DFT results

Task: estimate the rev-vdW-DF2 result for SrH2S2 (P-3m1).
Answer: E_f -1.01 eV atom⁻¹

Q: What does DFT-r2SCAN give for ordered Hf0.25Ti0.75N (Pmm2)?
A: The E_f is -1.81 eV atom⁻¹.

Q: What does DFT-PBEsol give for CsHgBrCl2 (P21/m)?
A: The E_f is -1.23 eV atom⁻¹.

Q: What does DFT-r2SCAN give for Ga2Al2N3As (Cm)?
A: The E_f is -0.61 eV atom⁻¹.

Task: estimate the DFT-HSE06 result for Na2LaBiTe2S2 (P2/m) (remark: doubtful: it includes the strain energy of another functional's geometry).
Answer: E_f -1.24 eV atom⁻¹

Q: What does DFT-PBEsol give for Hf4BN3 (Pm-3m)?
A: The E_f is -1.70 eV atom⁻¹.

Q: What does PET-OMat-S (machine-learned potential) give for Eu2CuZn (R3m) (remark: doubtful: it includes the strain energy of another functional's geometry)?
A: The E_f is -0.19 eV atom⁻¹.

Task: estimate the r2SCAN+D3(BJ)-ATM result for Si3Ge3N8 (R-3m).
Answer: E_f -0.66 eV atom⁻¹

Task: estimate the DFT-r2SCAN result for Na5PS (P4/mmm).
Answer: E_f -0.78 eV atom⁻¹

Task: estimate the DFT-PBEsol result for Bi4O4TeS (Cmmm).
Answer: E_f -0.97 eV atom⁻¹

Q: What does PET-OMAD-S (machine-learned potential) give for CaMg2Cu4 (I4/mmm)?
A: The E_f is -0.05 eV atom⁻¹.

Q: What does PET-OMat-S (machine-learned potential) give for VW3CN3 (Pmm2)?
A: The E_f is -0.52 eV atom⁻¹.

Task: estimate the DFT-HSE06 result for CsLaTl2I6 (R3).
Answer: E_f -1.42 eV atom⁻¹

Q: What does AM05 give for ZrAg5Sb (P4/mmm)?
A: The E_f is 0.14 eV atom⁻¹.

Task: estimate the PET-OMat-S (machine-learned potential) result for Ti3MoWAl (I4/mmm).
Answer: E_f -0.18 eV atom⁻¹

Q: What does BEEF-vdW give for HfTiC (Pmn21)?
A: The E_f is -0.62 eV atom⁻¹.